DFT results

Within a collision-limit estimate on ωB97M(2)//PBE0-D3(BJ) with Lindemann falloff, the gas-phase reaction WF4 → WF3 + F (remark: not checked against measurements; the products need a change of spin) is found to have a decadic logarithm of the maximum rate coefficient in s⁻¹ at 300 °C in 100 Pa of N₂ of -31.1.

Within a collision-limit estimate on PBE0-D3(BJ) with Lindemann falloff, the gas-phase reaction Al(C2H5)2(CH3O) → Al(C2H5)2 + CH3O (remark: not checked against measurements) is found to have a decadic logarithm of the maximum rate coefficient in s⁻¹ at 300 °C in 100 Pa of N₂ of -22.5.